First-principles data

orthorhombic Pd2NiSi (palladium nickel silicide) in No. 62 by r²SCAN → magnetic moment 0.00 μB/atom
orthorhombic Ho-Mg-Cu-Zn compound HoMgCu2Zn2 in No. 44 by PBEsol (remark: 4f moments left out) → magnetic moment 0.00 μB/atom
tetragonal Na4RhO4 (sodium rhodium oxide) in No. 87 by r²SCAN → magnetic moment 0.00 μB/atom
hexagonal BaGaGe (barium gallium germanide) in No. 187 by r²SCAN+rVV10 → magnetic moment 0.00 μB/atom
orthorhombic HfVF8 (hafnium vanadium fluoride) in No. 65 by r²SCAN+rVV10 → magnetic moment 0.00 μB/atom
tetragonal NaMn2AsTe in No. 107 by r²SCAN → magnetic moment 0.00 μB/atom
CsKPdAs2 in Cmcm by r²SCAN → magnetic moment 0.00 μB/atom
hexagonal KYS2 (potassium yttrium sulfide) in No. 186 by HSE06 → magnetic moment 0.00 μB/atom
SrYNiGe3 in Cmmm by r²SCAN → magnetic moment 0.00 μB/atom
orthorhombic AcMn2GeN in No. 63 by r²SCAN → magnetic moment 0.00 μB/atom
tetragonal Nb12Re5S2 (niobium rhenium sulfide) in No. 139 by r²SCAN+rVV10 → magnetic moment 0.00 μB/atom
orthorhombic FrCsTe (francium cesium telluride) in No. 62 by r²SCAN+rVV10 → magnetic moment 0.00 μB/atom
rhombohedral Si3B7C3P7 in No. 160 by PBE → magnetic moment 0.00 μB/atom
CoVO4 in I4/mmm by r²SCAN+U → magnetic moment 0.00 μB/atom
hexagonal LaPtP (lanthanum platinum phosphide) in No. 194 by HSE06 → magnetic moment 0.00 μB/atom
olivine-type beryllium aluminate by HSE06 → magnetic moment 0.00 μB/atom
tetragonal sodium perchlorate in No. 121 by r²SCAN → magnetic moment 0.00 μB/atom
Rb2SiI6 in P63mc by r²SCAN+rVV10 → magnetic moment 0.00 μB/atom
LiBaAlF6 in F-43m by PBE → magnetic moment 0.00 μB/atom
hexagonal Zr-Rh compound Zr5Rh3 in No. 193 by r²SCAN → magnetic moment 0.00 μB/atom
monoclinic mercury(II) metavanadate in No. 12 by r²SCAN → magnetic moment 0.00 μB/atom
monoclinic RuO(PO4) in No. 15 by r²SCAN → magnetic moment 0.00 μB/atom
hexagonal Pt2SnSi2 (platinum tin silicide) in No. 194 by r²SCAN → magnetic moment 0.00 μB/atom
monoclinic CsLiHgCl4 (cesium lithium mercury chloride) in No. 3 by HSEsol → magnetic moment 0.00 μB/atom